First-principles data

rev-vdW-DF2 run on reaction AlH3(N(CH3)3)* → AlH2(N(CH3)3)* + H* on Al-terminated RuAl(100) precovered with 2.5 (EtCp) per nm², 1.61 nm² cell (remark: the layer rearranges into a higher form than its reference, and a lower one may exist; the search may have missed a lower arrangement of the layer) finished: d(Al–H) at the transition state for the bond being cleaved = 2.19 Å, magnitude of the imaginary vibrational wavenumber at the saddle point, slab kept rigid = 997 cm^-1, Bader charge on the adsorbate in the transition state (net) = -1.00 e, ZPVE correction to the forward barrier height = -0.07 eV